Calculated properties

* CdZn2S2Se (space group P3m1): DFT (PBEsol) lattice parameter along the a axis 3.935 Å, c lattice constant 9.852 Å
* BaMgC2O6(11-20) surface (space group R-3m), 7.5 Å thin film: DFT-LDA (remark: doubtful: it includes the strain energy of another functional's geometry) γ_surf 1.03 J/m^2
* LaY2LuO6 (space group Pm), substitutional strontium impurity at the yttrium site (7-fold site), 1 in every 6 substituted: DFT (PBEsol) lattice parameter along the a axis 5.904 Å, cell parameter along the b axis 3.775 Å, c lattice constant 6.346 Å, average of the 7 shortest interatomic distances from the doping site 2.575 Å, change in cell volume per atom 2.746 %
* SnO2 (tin(IV) oxide) (space group P3_221), (0001) face, 6.3 Å thin film: DFT (PBE) ionisation energy 7.78 eV; vs measured: SnO2 (P42/mnm): ionisation energy 7.9 eV (valence band maximum relative to vacuum)
* In2GaAl2Sb5 (space group Cm): DFT (r2SCAN) (remark: doubtful: it includes the strain energy of another functional's geometry) In3Al2Sb5–Ga3Al2Sb5 mixing energy (Imm2 endmembers as reference) 3.711 meV/atom
* In2GaAs2Sb (space group P3m1), substitutional mercury impurity at the gallium site, 1 in every 4 substituted: DFT (PBEsol) lattice parameter along the a axis 4.295 Å, c lattice constant 10.75 Å, average of the 4 shortest interatomic distances from the doping site 2.647 Å, change in cell volume per atom 0.861 %
* epsilon-tantalum(III) nitride(10-10) surface (space group P-62m), 10.5 Å thin film: optB88-vdW theoretical bandgap 0.00 eV; vs measured: bulk TaN (ε, hexagonal, P-62m): band gap 0 eV (a metal, no gap)
* PdAuSn8(010) surface (space group C222), 5.8 Å thin film: PET-MAD-S 1.6 (machine-learned potential) γ_surf 0.34 J/m^2
* NaLiH4N2(010) surface (space group Fdd2), 8.4 Å thin film: DFT (PBEsol) ionisation energy 4.02 eV
* WSSe (space group R3m), 2D form, N = 2 layers: PBE+rVV10L hole effective mass (harmonic mean over directions) 0.979 mₑ
* GeSnSTe (space group Amm2), 2D form, 1L: rev-vdW-DF2 (remark: doubtful) conduction band minimum below the vacuum level 3.91 eV
* AuTl2(101) surface (space group I4/mcm), 11.1 Å thin film: DFT (PBE) (remark: doubtful: it includes the strain energy of another functional's geometry) γ_surf 0.36 J/m^2
* ZnCdS2 (space group P-4m2): PBEsol+D3(BJ) Debye characteristic temperature from elastic data 270.0 K
* NiAs-type chromium monoantimonide(11-20) surface, 7.9 Å thin film: DFT (PBE) net magnetization 1.49 μB per atom
* TiNiSi2(100) surface (space group Pmmn), 9.6 Å thin film: DFT-LDA (remark: doubtful: it includes the strain energy of another functional's geometry) γ_surf 1.64 J/m^2
* SnIn (space group C2/m), (010) surface, 11.8 Å film: DFT (PBE) (remark: doubtful) DOS within ~0.2 eV of EF 0.449 states/eV per atom
* 1T-hafnium(IV) selenide (space group P-3m1), substitutional niobium impurity at the hafnium site, 1 in every 9 substituted: DFT (PBE) (remark: doubtful: it includes the strain energy of another functional's geometry) ΔE_sub 2.18 eV
* TaMoS4 (space group Pm), 2D form, N = 2 layers: PBE+D3(BJ) work function Φ 5.94 eV
* BiSb3Se4Te2 (space group Pm): PET-MAD-S 1.6+D3(BJ) (machine-learned potential) lowest ω_opt(Γ) (< 0 if imaginary) 37.97 cm^-1
* HfZrS4 (space group C2/m): PBE+D3(BJ) lattice parameter along the a axis 13.06 Å, cell parameter along the b axis 3.620 Å, c lattice constant 6.265 Å, ρ 5.085 g/cc, mean nearest-neighbor separation 2.543 Å, lattice parameter β (conventional cell) 118.7 °
* PtAl(101) surface (space group P4/mmm), 12.8 Å thin film: DFT (PBEsol) work function Φ 4.95 eV
* Sn2GeSe6 (space group C2/m), sheet, 1 layer: SevenNet-0+D3(BJ) (machine-learned potential) cleavage energy 0.31 J/m^2
* BiSbSeTe2 (space group P2/m): PBE+D3(BJ) average volume per atom 30.8 Å³ per atom
* GaSe (gallium monoselenide), neutral missing gallium atom in a sheet, 36-atom supercell: DFT (PBEsol) geometric thickness (center to center of the outermost atoms) 4.862 Å, average outward breathing displacement of the defect's nearest neighbours -0.640 Å, largest host-atom relaxation distance 1.186 Å
* TaNbC2 (space group P-6m2): PBE+SOC DOS within ~0.2 eV of EF 0.433 states/eV per atom, mean Fermi velocity ⟨vF⟩ 6.044 10⁵ m/s
* YTaC2(11-20) surface (space group R-3m), 8.1 Å thin film: DFT-LDA work function Φ 3.68 eV
* InGaSSe (space group R3m), sheet, 3 layers: PBE+D4 (remark: doubtful) ionisation energy 5.83 eV
* Zr3Al, (111) film, about 8 Å thick: DFT (PBE) DOS within ~0.2 eV of EF 1.810 states/eV per atom
* LiC (space group Immm), substitutional boron impurity at the carbon site, 1 in every 16 substituted: SCAN (remark: doubtful: it includes the strain energy of another functional's geometry) ΔE_sub 2.55 eV
* ScAlCTe(11-20) surface (space group R3m), 15.2 Å thin film: DFT (PBE) conduction band minimum below the vacuum level 4.02 eV
* Zr2AlN MAX phase(10-10) surface, 14.1 Å thin film: DFT (r2SCAN) DOS within ~0.2 eV of EF 0.587 states/eV per atom
* CdO (cadmium monoxide), thin (001)-oriented layer, roughly 7 angstroms thick: revPBE (remark: doubtful) DOS within ~0.2 eV of EF 0.050 states/eV per atom